{"formula": "the gas-phase dissociation GaMe2(OH2) → GaMe(OH2) + CH3", "xc": "PBE0-D3(BJ)//ωB97X-D3(BJ)", "remark": "not checked against measurements", "BDE at 0 K [eV]": 1.54}
{"formula": "loss of OH from GaH(OH) to give GaH in the gas phase", "xc": "r²SCAN-D4//ωB97X-D3(BJ)", "remark": "not checked against measurements", "BDE at 0 K [eV]": 3.09}
{"formula": "the gas-phase dissociation Al(CH2SiMe3)Cl2 → Al(CH2SiMe3)Cl + Cl", "xc": "ωB97M-V//ωB97X-D3(BJ)", "remark": "not checked against measurements", "BDE at 0 K [eV]": 5.19}
{"formula": "loss of SiH3 from Ti(SiH3)Cl3 to give TiCl3 in the gas phase", "xc": "PBE0-D3(BJ)//ωB97X-D3(BJ)", "remark": "not checked against measurements", "BDE at 0 K [eV]": 1.62}
{"formula": "gas-phase dissociation SiMe(NMe2)2 → SiMe(NMe2) + NMe2", "xc": "ωB97M-V//ωB97X-D3(BJ)", "remark": "not checked against measurements", "BDE at 0 K [eV]": 2.10}
{"formula": "gas-phase dissociation CH2(SiMe3)2 → (CH3)2SiCH2Si(CH3)3 + CH3", "case": "parent molecule: bis(trimethylsilyl)methane", "xc": "r²SCAN-D4//ωB97X-D3(BJ)", "remark": "not checked against measurements", "BDE at 0 K [eV]": 3.59}
{"formula": "gas-phase dissociation YCl2(NEtMe) → YCl(NEtMe) + Cl", "xc": "PBE0-D3(BJ)//ωB97X-D3(BJ)", "remark": "not checked against measurements", "BDE at 0 K [eV]": 5.30}
{"formula": "gas-phase atomization of CuF to Cu + F", "xc": "B2GP-PLYP-D3(BJ)//ωB97X-D3(BJ)", "remark": "not checked against measurements", "BDE at 0 K [eV]": 4.12}
{"formula": "splitting of a free MoH2F3 molecule into neutral MoHF3 and H fragments", "xc": "B2GP-PLYP-D3(BJ)//ωB97X-D3(BJ)", "remark": "not checked against measurements", "BDE at 0 K [eV]": 1.66}
{"formula": "gas-phase dissociation SiMe2(NHSiMe3) → SiMe2 + NHSiMe3", "xc": "PBE0-D3(BJ)//ωB97X-D3(BJ)", "remark": "not checked against measurements", "BDE at 0 K [eV]": 3.81}
{"formula": "splitting of a free C2H5F molecule into neutral CH2FCH2 and H fragments", "case": "parent molecule: fluoroethane", "xc": "r²SCAN-D4//ωB97X-D3(BJ)", "remark": "not checked against measurements", "BDE at 0 K [eV]": 4.13}
{"formula": "the gas-phase dissociation NiI(NH2) → Ni(NH2) + I", "xc": "r²SCAN-D4//ωB97X-D3(BJ)", "remark": "not checked against measurements", "BDE at 0 K [eV]": 3.23}
{"formula": "gas-phase dissociation SiCpCl2 → SiCl2 + Cp", "xc": "PBE0-D3(BJ)//ωB97X-D3(BJ)", "remark": "not checked against measurements", "BDE at 0 K [eV]": 1.41}
{"formula": "gas-phase dissociation WMe5 → WMe4 + CH3", "xc": "PBE0-D3(BJ)//ωB97X-D3(BJ)", "remark": "not checked against measurements", "BDE at 0 K [eV]": 1.67}
{"formula": "splitting of a free ScOBr molecule into neutral ScBr and O fragments", "xc": "ωB97M-V//ωB97X-D3(BJ)", "remark": "not checked against measurements; a ground state's spin is unsure", "BDE at 0 K [eV]": 7.05}
{"formula": "gas-phase dissociation CH2NHMe → CH3NHCH + H", "case": "parent molecule: methylaminomethyl radical", "xc": "PBE0-D3(BJ)//ωB97X-D3(BJ)", "remark": "not checked against measurements", "BDE at 0 K [eV]": 3.13}